Calculated properties

Within r2SCAN, Al at the Σ7 (21-30)[0001] symmetric tilt grain boundary in hcp Ru (substituting on the most open Ru site, one solute atom per 0.61 nm²) (remark: this method missed its lab check) is found to have a ΔE_seg (bulk Ru substitutional reference, negative = exothermic segregation) of -0.75 eV.